DFT results

bare Mo(110) versus amorphous SiO2 with 4.1 OH per nm², initial uptake of Mo(CO)6 after the inhibitor aniline (100 Pa; a full layer wherever it stays), precursor at 10 Pa
functional: transition-state theory on r2SCAN+rVV10 (no better than guessing on published processes)
remark: this method missed its lab check on sticking probabilities; first steps on ideal surfaces, not a film's selectivity; one patch of a glass that a learned potential made; the slab has a lower form; this approach missed its lab check on selectivity; uptake on Mo(110) may be too low
decadic logarithm of the uptake rate ratio r(Mo(110))/r(SiO2) at 150 °C: -6.8
decadic logarithm of the uptake rate ratio r(Mo(110))/r(SiO2) at 250 °C: -6.1
decadic logarithm of the uptake rate ratio r(Mo(110))/r(SiO2) at 350 °C: -5.7